[r²SCAN] Mg8IrPd40Sb7 (I4/mmm): crystallographic density D_x = 9.71 g/cm^3, decomposition energy ΔE_d (compound minus competing phases) = 47 meV atom⁻¹, E_coh per atom = 4.05 eV per atom, total DOS at the Fermi energy = 0.40 per eV per atom